## Fe2SiS4 (Fd-3m)
HSE06 results
computed VBM–CBM gap: 1.96 eV
measured: Fe2SiS4 (Pnma): band gap = 1.54 eV (direct)

## AsAt$_{3}$Ba$_{3}$ (Pmmm, no. 47)
r²SCAN results
V/N: 48.6 Å³/atom

## BaGeLi$_{2}$ (Pmmn, no. 59)
r²SCAN results
V/N: 25.1 Å³/atom

## SrNd2Se4 (I-42d)
r2SCAN+rVV10 results
E$_{form}$: -2.28 eV atom⁻¹